Calculated properties

compound, symmetry, system, method, remark, result
SiSSe, P-1, "oxygen atom occupying a sulfur lattice site, site fraction 1/12", DD-r2SCANH, -, calculated maximum bandgap in the neighbourhood of the Fermi energy 4.359 eV; calculated energy of the lowest unoccupied state relative to the highest occupied state 4.359 eV
Hf₂C, Fd-3m, "niobium atom occupying a hafnium lattice site, site fraction 1/32", r2SCAN, -, "lattice parameter a 9.231 Å; ⟨dNN⟩ (dopant site, 3-fold coordination) 2.196 Å; volume change per atom -0.399 %"
Ge₇S₃SeTe₃, P1, "neutral interstitial sulfur, 70 atoms per supercell", HSE06, -, calculated energy of the lowest unoccupied state relative to the highest occupied state 0.089 eV
Hf3ZrTiSe10, -, sheet, optPBE-vdW, -, E_vac − E_VBM 5.70 eV
Nb₂VW, Fm-3m, "(110)-oriented surface, 6.7 Å thin film", PBEsol, -, DOS near EF (about ±0.2 eV) 1.244 states/eV per atom
Ga2NP, Cm, "neutral Ga vacancy (site 1 of 4), 32-atom cell, from the pure elements", SCAN+rVV10, doubtful: it includes the strain energy of another functional's geometry, E_f 2.77 eV
TaAl, I41/amd, -, SCAN+rVV10, -, DOS near EF (about ±0.2 eV) 0.562 states/eV per atom; average vF 5.170 10⁵ m/s
Fr₂LaAgBr₆, Fm-3m, "neutral interstitial bromine, 40 atoms per supercell", r2SCAN, -, net μ_spin per cell 1 Bohr magnetons; maximum local spin moment 0.322 Bohr magnetons
ZnHgGe2P2As2, P1, -, LDA, -, E_f -0.02 eV atom⁻¹
MnP-type NiGe, -, "(110)-oriented surface, 4.3 Å thin film", r2SCAN, -, DOS near EF (about ±0.2 eV) 0.700 states/eV per atom
stannite Cu₂ZnGeS₄, I-42m, "niobium atom occupying a zinc lattice site, site fraction 1/5", MS0, doubtful: it includes the strain energy of another functional's geometry, substitution energy 1.58 eV
Sc₂ZrN₃, Immm, "(001)-oriented surface, 9.5 Å thin film", r2SCAN, -, surface energy σ 2.79 J m-2